DFT results

Formula	Symmetry	Case	Method	Result
Co$_3$CaB$_2$	P6/mmm	neutral missing Co atom (VCo), 36-atom cell	DFT (PBEsol)	density of states within about 0.4 eV of the Fermi level 0.523 states/eV per atom
PtLaGe$_3$	Fmm2	-	MS0	density of states within about 0.4 eV of the Fermi level 0.270 states/eV per atom
SnFe$_2$Sr$_3$O$_9$	P$\bar{3}$	neutral missing Fe atom (VFe), 45-atom cell	r2SCAN+rVV10	density of states within about 0.4 eV of the Fermi level 0.151 states/eV per atom; spin polarisation near the Fermi level 28.32 %; net spin moment of the cell 16.01 μB; largest spin moment on one atom 2.935 μB
Ga$_3$NiSc$_3$Si$_2$	P31m	neutral Ni-on-Si antisite (NiSi), 27-atom cell	DFT (r2SCAN)	density of states within about 0.4 eV of the Fermi level 0.374 states/eV per atom
Y2BiO2	No. 139	manganese on the yttrium site, 1/10 substitution	DFT (PBEsol)	density of states within about 0.4 eV of the Fermi level 0.162 states/eV per atom; spin polarisation near the Fermi level -18.18 %; net spin moment of the cell 3.975 μB; largest spin moment on one atom 3.085 μB
ScCu5	F-43m	-	rev-vdW-DF2	density of states within about 0.4 eV of the Fermi level 0.534 states/eV per atom
Ni$_4$LaB	P$\bar{3}$1m	-	DFT (r2SCAN)	density of states within about 0.4 eV of the Fermi level 0.548 states/eV per atom
RhAg8	I4/mmm	neutral Ag vacancy (next to 11 Ag and 1 Rh), 27-atom cell	SG4	density of states within about 0.4 eV of the Fermi level 0.523 states/eV per atom
Hf3Zr3TiN8	R-3m	neutral Zr-on-Hf antisite, 30-atom cell	mTASK	density of states within about 0.4 eV of the Fermi level 0.198 states/eV per atom
PtIr$_9$W$_2$	P4/mmm	-	HISS	density of states within about 0.4 eV of the Fermi level 0.385 states/eV per atom
AlMo$_4$W$_2$Ti	R$\bar{3}$m	neutral missing Ti atom (VTi), 32-atom cell	DFT (PBEsol)	density of states within about 0.4 eV of the Fermi level 0.860 states/eV per atom
trigonal BaSi$_2$	P$\bar{3}$m1	Na substitutional on Ba (NaBa), 16.7% Na	DFT (LDA)	density of states within about 0.4 eV of the Fermi level 0.316 states/eV per atom
β-AlCo	-	As substitutional on Al (AsAl), 25% As	HSEsol	density of states within about 0.4 eV of the Fermi level 0.194 states/eV per atom; spin polarisation near the Fermi level 10.67 %; net spin moment of the cell 2.999 μB; largest spin moment on one atom 0.924 μB
CuRh$_9$Ti$_2$	P4/mmm	-	DFT (r2SCAN)	density of states within about 0.4 eV of the Fermi level 0.873 states/eV per atom
Mg3IrZn8	Cm	-	DFT (PBEsol)	density of states within about 0.4 eV of the Fermi level 0.223 states/eV per atom
Ga$_2$Sc$_6$N	Fm$\bar{3}$m	Zn substitutional on Ga (ZnGa), 1 in 8	HSE12s	density of states within about 0.4 eV of the Fermi level 0.755 states/eV per atom